compound & space group & case & theory & result \\
\hline
Sb₂GaP₂As & P3m1, trigonal & - & DFT (PBEsol) & density of states within about 0.2 eV of the Fermi level 0.263 states/eV per atom \\
Sr2AuC & Cmcm & - & DFT (r2SCAN) & formation energy 0.12 eV per atom \\
FePt₃ intermetallic & P4/mmm, tetragonal & +0.8% uniaxial strain along [001] & MEAM (force field) & energy relative to the unstrained cell 0.389 meV/atom; uniaxial stress, positive in tension 1.113 GPa \\
CdHg4S5 & Imm2 & - & SevenNet-l3i5 (machine-learned potential) & lowest optical phonon at the zone centre (negative if imaginary) 23.31 cm⁻¹ \\